DFT results

PET-OMAD-S (machine-learned potential) predicts that Ta5Pb (Cmmm, orthorhombic) has a V/N of 18 Å^3/atom.
optB88-vdW predicts that Nb4AlC2P (P-6m2) has a V/N of 14 Å^3/atom.
SG4 gives Au3GaSb2 (I4/mmm, tetragonal) a DOS near E_F (about ±0.2 eV) of 0.380 states/eV per atom.
GGA-PBEsol gives HfZr4TiN6 (P4mm, tetragonal) a DOS near E_F (about ±0.4 eV) of 0.349 states/eV per atom, a modulus of rigidity (Hill average) of 166.9 GPa, a Hill Young's modulus E_H of 415.6 GPa, an elastic tensor component C11 of 487.2 GPa, an elastic tensor component C12 of 231.7 GPa and an elastic tensor component C13 of 106.7 GPa.
HSE06+D3(BJ) predicts that Ti3S3Se2Te (R3) (at 1.5 GPa) has a computed energy band gap of 0.0 eV.
PET-MAD-S 1.6 (machine-learned potential) gives SrCaAl (P4/nmm) a V/N of 36 Å^3/atom.
r2SCAN+SOC gives Mg2Si2P3Bi (C2) a formation energy per atom of -0.3 eV atom⁻¹.
GGA-PBEsol predicts that MgCdO2 (I-42d, tetragonal) has a V/N of 14 Å^3/atom.